First-principles data

HSE06@PBE run on monoclinic Nb1 O5 Ta1 (space group P2/m) finished: calculated band gap = 3.55 eV
DFT-PBEsol run on tetragonal Ga2 In1 Sb3 (space group I4̄m2), +1.2% biaxial strain in the (100) plane finished: volume = 31.1 Å³/atom